Calculated properties

With transition-state theory on r²SCAN+rVV10, we obtain for (ethylcyclopentadienyl)(pyrrolyl)ruthenium adsorbed on a full inhibitor layer of aniline (bound by aniline → C6H6N* + ½ H2; 1.9 per nm²), less one molecule per cell, on clean Ru(0001) surface (1.57 nm² periodic slab model) (remark: not checked against measurements; with estimated vibrations) an Arrhenius E$_a$ for molecular desorption at 250 °C of 3.67 eV, a log10 of the pre-exponential factor for molecular desorption in s⁻¹ at 250 °C of 18.1, a log10(k$_{des}$/s⁻¹) for molecular desorption at 150 °C of -25.7, a log10(k$_{des}$/s⁻¹) for molecular desorption at 250 °C of -17.3 and a log10(k$_{des}$/s⁻¹) for molecular desorption at 350 °C of -11.6.
Calculations on Y impurity replacing Hf at the 180° DW on (100) in the polar o-phase (Pca2_1) of Hf$_{0.5}$Zr$_{0.5}$O$_2$ (with the tetragonal pattern reversed and the polar layers in register, cations ordered in planes that alternate along c, charge -1, defect at (0, 0, 0) of the non-polar parent's cell, one defect per 51 Å² of wall) with r²SCAN on r²SCAN+rVV10 geometries (remark: not checked against measurements; uncorrected for its images' field, which can attract the wall) yield a defect–wall interaction energy, with attraction counted as positive of 0.111 eV and a magnitude of the defect energy difference between the two domains of 0.004 eV.
Calculations on the aqueous cleavage of the Hf-O bond of Hf(OH)3-OHf(OH)3 (a cluster model of HfO2) by oxalic acid (3 additional explicit water molecules, 1 M etchant, pathway in which the metal first binds the incoming group) with LC-ωPBE-D3(BJ)/SMD//B3LYP-D4 (remark: this method missed its lab check; no saddle was found, so a constrained structure stands in for it; includes the metal's uptake of water; the metal may hold too few waters; forms with a further bridge, which can be much lower, were left out) yield a free energy of the third transition state (Hf-O bond breaking) with respect to the isolated reactants at 25 °C of -89.3 kJ mol⁻¹.
With r²SCAN with semicore states, we obtain for an O atom (bonded to 3 In and 1 Ga at 1.88 to 2.31 Å) in a-InGaZnO$_4$ model prepared by cooling at 3 K/ps (quenched, defect-free, sample ID 5) (remark: such values missed their lab check; a learned potential made the glass) a ¹⁷O NMR quadrupolar coupling parameter C_Q of 2.79 MHz.